DFT results

Within r²SCAN+rVV10, the band of the antisymmetric C-H stretch of CH3 bonded to Si (6 modes per cell) at the reacting site after the step Si-H* + SiMe3(NMe2) → Si-SiMe3* + HNMe2 on Si(100)-(2×1), with one H on each dimer atom (1.2 nm² cell) (remark: the product may have lower forms) is found to have an average length of the bonds undergoing the stretching vibration of 1.093 Å and a Cartesian interatomic force constant along the bond of 30.2 eV/Å².
The band of the Si-C stretch of CH2 bonded to C and Si (mixed with the skeletal bend at Si bonded to C, two Cl and O; one mode per cell) at the reacting site after the step O-H* + Si(nPr)Cl3 → O-Si(nPr)Cl2* + HCl on amorphous SiO$_{2}$ with 4.1 OH/nm² (1.5 nm² cell) was studied in rev-vdW-DF2 (remark: one small patch, and a learned potential made the glass; the product may have lower forms), where its average length of the bonds undergoing the stretching vibration equals 1.851 Å.
The band of the O-H stretch of OH bonded to two Hf (one mode per cell) at the reacting site after the step O-H* + SiMe3(NMe2) → O-SiMe3* + HNMe2 on hydroxylated monoclinic HfO2(-111), with 2.3 terminal OH and 2.3 bridging OH per nm² (1.3 nm² cell) was studied in PBEsol (remark: the product may have lower forms), where its average length of the bonds undergoing the stretching vibration equals 0.976 Å.
Within PBEsol, the band of the symmetric N-C stretch of CH3 bonded to N (mixed with the rock of CH3 bonded to N; 3 modes per cell) at the reacting site after the step N-H* + Hf(NMe2)4 → N-Hf(NMe2)3* + HNMe2 on (10$\bar{1}$0) face of AlN whose topmost Al atoms each carry one NH$_{2}$ and whose topmost N atoms each carry one H (0.9 nm² cell) (remark: the product may have lower forms) is found to have an average length of the bonds undergoing the stretching vibration of 1.444 Å.
Within rev-vdW-DF2, the band of the antisymmetric Mo-Cl stretch of Cl bonded to Mo (mixed with the skeletal bend at Mo bonded to four Cl and N; one mode per cell) at the reacting site before the step N-MoCl4* + NH3 → N-MoCl3(NH2)* + HCl (earlier: MoCl5 binds at N-H and loses Cl as HCl; one surface proton had also moved) on β-Si$_{3}$N$_{4}$(0001) with 6.0 NH$_{2}$/nm² and 6.0 NH/nm² (1.5 nm² cell) is found to have an average length of the bonds undergoing the stretching vibration of 2.346 Å.
The band of the Hf-Cl stretch of Cl bonded to Hf (one mode per cell) at the reacting site after the step O-H* + O-HfCl3* → (O)2HfCl2* + HCl (earlier: HfCl4 binds at O-H and loses Cl as HCl) on hydroxylated α-Al2O3(0001), with 15.3 bridging OH per nm² (1.4 nm² cell) was studied in rev-vdW-DF2 (remark: the product may have lower forms), where its average length of the bonds undergoing the stretching vibration equals 2.415 Å.